DFT results

formula & space group & case & theory & remark & result & measured \\
\hline
strontium bromide (SrBr$_2$) & Pnma & (100)-oriented surface, 17.3 Å film & DFT (PBE) & - & calculated smallest direct gap 4.432 eV & - \\
Cu$_2$NiSn (001) surface & Cmcm & 4.3 Å film & DFT (r2SCAN) & doubtful & density of states within about 0.2 eV of the Fermi level 0.604 states/eV per atom & - \\
zinc-blende gallium arsenide (110) surface & - & 14.3 Å film & HSE06@PBE & - & calculated smallest direct gap 1.588 eV & bulk GaAs (zincblende, F-43m): band gap = 1.43 eV \\
Hg$_3$Zn$_3$TeS$_2$Se$_3$ & P31m & - & DFT (PBEsol) & - & calculated band gap 0.00 eV & - \\
fcc palladium (111) surface & - & 11.4 Å film & DFT (PBE) & - & surface energy 1.30 J/m2 & Pd (fcc, Fm-3m): mean surface energy = 2.1 J/m² \\
K$_2$Pt$_4$Se$_3$S$_3$ & Cm & point defect V$_{\mathrm{Pt}}^{×}$ (site 3 of 3), 24-atom cell & DFT (PBE) & - & mean outward shift of the defect site's first shell of neighbours 0.249 Å; largest shift of a host atom 0.633 Å & - \\
Sn$_2$PtS$_2$Se$_4$ & Cm & point defect P$_{\mathrm{S}}$ (next to 2 Pt and 1 Sn), 1 in 6 & PBE+D3(BJ) & - & lattice constant a 12.45 Å; lattice constant b 3.786 Å; lattice constant c 8.581 Å; mean distance from the doped site to its 3 nearest neighbours 2.479 Å; change in volume per atom -2.946 % & - \\
CdZnTe$_2$ & R3m & - & DFT (PBEsol) & - & lattice constant a 4.421 Å; lattice constant c 21.80 Å; density 5.846 g/cm³; mean distance to the nearest neighbour 2.670 Å; shortest distance between two atoms 2.622 Å & - \\